Calculated properties

MnSeO3 [Pnma] / HSE06 / calculated minimum direct band gap: 4.77 eV
BaYb2Se4 [Pnma] / HSE06 / calculated minimum direct band gap: 1.31 eV
LiTlPbCl6 [P-31c] / HSE06 / calculated minimum direct band gap: 2.88 eV / calculated E_g^SOC: 2.73 eV / calculated lowest direct bandgap including spin-orbit interaction: 2.77 eV
Na2PdSe2 [Immm, #71] / HSE06 / calculated minimum direct band gap: 1.84 eV / calculated E_g^SOC: 1.06 eV
LiTaIrGa [F-43m] / HSE06 / calculated minimum direct band gap: 2.09 eV / calculated E_g^SOC: 1.39 eV / calculated lowest direct bandgap including spin-orbit interaction: 1.99 eV
C4H4ON2S [P-1] / HSE06 / calculated minimum direct band gap: 4.13 eV / calculated E_g^SOC: 3.99 eV
Ca2FePdO6 [P21/c, #14] / HSE06 / calculated minimum direct band gap: 0.62 eV
Cu2MnGeTe2S2 [Fmm2] / HSE06 / calculated minimum direct band gap: 0.98 eV / calculated E_g^SOC: 0.98 eV
CoOs2F12 [P-1] / HSE06 / calculated minimum direct band gap: 3.29 eV
LaFeIrO6 [P312] / r2SCAN+U / calculated minimum direct band gap: 0.70 eV / calculated E_g^SOC: 0.55 eV
RbAg2AsS4 [I-42m, #121] / HSE06 / calculated minimum direct band gap: 2.09 eV / calculated E_g^SOC: 1.70 eV
hexagonal FeInO3 [P63/mmc, #194] / GW (G₀W₀@r2SCAN) / calculated minimum direct band gap: 2.47 eV / calculated E_g^SOC: 2.44 eV / QP weight at the VBM: 0.68 / spectral weight of the quasiparticle peak at the CBM: 0.66
RbLiUBr5 [C2/c] / HSE06 / calculated minimum direct band gap: 3.04 eV
Be2B24C [C222, #21] / HSE06 / calculated minimum direct band gap: 3.25 eV / calculated E_g^SOC: 3.25 eV
Bi2O3 (bismuth trioxide) [Pbcn, #60] / HSE06 / calculated minimum direct band gap: 3.10 eV / calculated E_g^SOC: 2.87 eV / calculated lowest direct bandgap including spin-orbit interaction: 3.01 eV [experimental value: Bi2O3 (P21/c): band gap = 2.8 eV (approximate); Bi2O3 (β, tetragonal, P-421c): band gap = 2.58 eV]
Li7Ba2CuN4 [Imm2, #44] / r2SCAN / calculated minimum direct band gap: 0.64 eV